Simulation summary

Task: estimate the r²SCAN result for the (331) surface of Ru2MnGe (Fm-3m).
Answer: surface energy 2.5 J/m²

Q: What does r²SCAN give for the (10-1) surface of TlSc3Te5 (C2/m)?
A: The surface energy is 0.4 J/m².

Task: estimate the r²SCAN result for the (10-17) surface of Ti2Mo2C3 (R-3m).
Answer: surface energy 1.8 J/m²

Q: What does r²SCAN give for a (010)-oriented surface of GeSiB2As4O13 (P21)?
A: The surface energy is 0.4 J/m².

Task: estimate the r²SCAN result for a (120)-oriented surface of PbHfO3 (Pbam).
Answer: surface energy 0.9 J/m²

Q: What does r²SCAN give for a (110)-oriented surface of TaMo (P4/nmm)?
A: The surface energy is 2.9 J/m².

Task: estimate the r²SCAN result for a (100)-oriented surface of SmAcBe2O5 (C2).
Answer: surface energy 1.2 J/m²

Task: estimate the r²SCAN result for the (103) surface of CuBe2GaTe4 (I-4).
Answer: surface energy 0.5 J/m²

Q: What does r²SCAN give for a (001)-oriented surface of LiCaSb (Pnma)?
A: The surface energy is 0.7 J/m².

Task: estimate the r²SCAN result for a (011)-oriented surface of CsSnBi (Imm2) (remark: may be polar).
Answer: surface energy 0.2 J/m²

Task: estimate the r²SCAN result for the (331) surface of LuYNiRh (F-43m) (no spin).
Answer: surface energy 1.4 J/m²

Task: estimate the r²SCAN+rVV10 result for a (01-12)-oriented surface of ordered PtGe0.75Si0.25Te (R3) (remark: may be polar).
Answer: surface energy 1.3 J/m²

Task: estimate the r²SCAN result for a (101)-oriented surface of Nb5TcNi2B6 (Cm) (NM calculation).
Answer: surface energy 3.3 J/m²

Q: What does r²SCAN give for a (113)-oriented surface of Pt5ZnAs (P4/mmm)?
A: The surface energy is 1.4 J/m².

Task: estimate the r²SCAN result for a (110)-oriented surface of NaBi2Sb3O11 (Pn-3) (remark: may be polar).
Answer: surface energy 1.2 J/m²

Task: estimate the GGA-PBEsol result for the (10-11) surface of V4CAs3 (P63/mmc).
Answer: surface energy 2.1 J/m²

Task: estimate the r²SCAN+rVV10 result for the (10-2) surface of PoSe3 (P21/m) (remark: perhaps lowered by a distortion).
Answer: surface energy 0.2 J/m²

Task: estimate the r²SCAN result for the (10-13) surface of Sc4TiTaMo4C10 (P-3m1).
Answer: surface energy 2.2 J/m²

Q: What does r²SCAN give for the (113) surface of BaPd4Sb4 (Cmcm)?
A: The surface energy is 0.4 J/m².

Q: What does GGA-PBEsol give for a (100)-oriented surface of TiVC2 (I41/amd)?
A: The surface energy is 1.6 J/m².

Q: What does r²SCAN+rVV10 give for a (001)-oriented surface of Cs3Au7 (P-1) (alternative slab cut)?
A: The surface energy is 0.7 J/m².

Task: estimate the r²SCAN result for a (110)-oriented surface of GaSbO4 (I41md).
Answer: surface energy 1.3 J/m²

Task: estimate the r²SCAN result for a (112)-oriented surface of ScCu2Si2 (I4/mmm).
Answer: surface energy 1.5 J/m²

Task: estimate the r²SCAN result for a (001)-oriented surface of RbB2PO6 (I-42d).
Answer: surface energy 0.2 J/m²